Calculated properties

| Crystal | Case | Theory | Remark | Minimum energy thermochemically required for the reaction at 0 K [eV] |
|---|---|---|---|---|
| gas-phase dissociative ionization e⁻ + Hdmamp → (CH3)2NCHC(CH3)2OH + H⁺ + 2 e⁻ | parent molecule: 1-dimethylamino-2-methyl-2-propanol | r²SCAN-D4//ωB97X-D3(BJ) | - | 17.29 |
| gas-phase dissociative electron attachment e⁻ + MeCpH → MeCp⁻ + H | parent molecule: 1-methylcyclopentadiene | r²SCAN-D4//ωB97X-D3(BJ) | not checked against measurements | 1.69 |
| gas-phase dissociative ionization e⁻ + NiCp2 → NiCp + Cp⁺ + 2 e⁻ | - | PBE0-D3(BJ)//ωB97X-D3(BJ) | not checked against measurements | 11.73 |
| gas-phase dissociative electron attachment e⁻ + SiH2(PMe3) → SiH(PMe3)⁻ + H | - | CCSD(T)//ωB97X-D3(BJ) | not checked against measurements | 2.69 |
| gas-phase ion-pair formation e⁻ + Rh(Me-amd)(C2H4)2 → Rh(C2H4)2⁺ + Me-amd⁻ + e⁻ | Me-amd: N,N'-dimethylacetamidinato | B2GP-PLYP-D3(BJ)//ωB97X-D3(BJ) | not checked against measurements; a ground state's spin is unsure | 8.67 |
| ionizing collision of an electron with a free RuBr(CO)$_4$ molecule producing Ru(CO)$_4$ + Br⁺ + 2e | - | ωB97M-V//ωB97X-D3(BJ) | not checked against measurements | 14.13 |
| gas-phase dissociative ionization e⁻ + AlMe(OSiH3) → AlMe + SiH3O⁺ (rearranged) + 2 e⁻ | - | B2GP-PLYP-D3(BJ)//ωB97X-D3(BJ) | not checked against measurements | 10.48 |
| gas-phase ion-pair formation e⁻ + YCl2(NHMe) → YCl2⁻ + NHMe⁺ (rearranged) + e⁻ | - | CCSD(T)//ωB97X-D3(BJ) | not checked against measurements | 8.38 |
| dissociative electron ionisation of an isolated AlH$_3$(OH$_2$) molecule into AlH$_3$⁺, neutral H$_2$O and 2 outgoing electrons | - | r²SCAN-D4//ωB97X-D3(BJ) | not checked against measurements | 10.97 |
| gas-phase dissociative electron attachment e⁻ + IrMeCl3 → IrCl3⁻ + CH3 | - | ωB97M-V//ωB97X-D3(BJ) | not checked against measurements; a ground state's spin is unsure | -1.32 |
| gas-phase dissociative ionization e⁻ + ZrCpH2 → ZrCpH⁺ + H + 2 e⁻ | - | r²SCAN-D4//ωB97X-D3(BJ) | not checked against measurements | 8.88 |
| gas-phase ion-pair formation e⁻ + 2-C5F8 → CF3CCCF2⁻ + CF3⁺ + e⁻ | parent molecule: octafluoro-2-pentyne | B2GP-PLYP-D3(BJ)//ωB97X-D3(BJ) | not checked against measurements | 10.44 |